DFT results

Calculations on a suspended (100)-oriented film, 1.1 nm in thickness, of CoSi (No. 198) (20 atomic planes, top and bottom Co/Si-terminated and truncated 0.87 Å above the next Co/Si plane, ordered Cl adatoms on the top face at a coverage of 5.2 nm⁻², 300 K, in-plane transport along the better-conducting <100> axis, site-projected within atomic spheres) with r2SCAN meta-GGA (remark: magnetic here, unlike the bulk, perhaps spuriously; functionals differ widely on its moments) yield a share of the ballistic conductance (layer 6 from the top, Si) of 0.3 %, a share of the ballistic conductance (layer 7 from the top, Si) of 0.4 %, a share of the ballistic conductance (layer 8 from the top, Co) of 6.1 %, a share of the ballistic conductance (layer 9 from the top, Co) of 7.5 %, a share of the ballistic conductance (layer 10 from the top, Si) of 0.4 % and a share of the ballistic conductance (layer 11 from the top, Si) of 0.5 %. Calculations on a free-standing 1.14 nm thick (110) film of Cu (Fm-3m) (9 atomic layers, with 5.5 H atoms/nm² adsorbed in an ordered layer on the top face, 300 K, current along [1-10], by projection on atomic spheres) with r2SCAN meta-GGA yield a share of the ballistic conductance (layer 6 from the top) of 11.6 %, a share of the ballistic conductance (layer 7 from the top) of 10.9 %, a share of the ballistic conductance (layer 8 from the top) of 11.1 % and a share of the ballistic conductance (layer 9 from the top) of 10.0 %.